Compound, Space group, Case, Method, Typical Ag–Ag nearest-neighbor distance [Å], Typical nearest-neighbor distance from Ag to Co [Å], Typical nearest-neighbor distance from Ag to Si [Å], Typical Co–Co nearest-neighbor distance [Å], Typical nearest-neighbor distance from Co to Si [Å], Typical Si–Si nearest-neighbor distance [Å]
cubic CoSi2, Fm-3m, "random substitution of cobalt by silver, Co-site fraction 17%, overall site fraction 5.8/100", GGA-PBEsol, 3.78, 3.78, 2.47, 3.76, 2.26, 2.57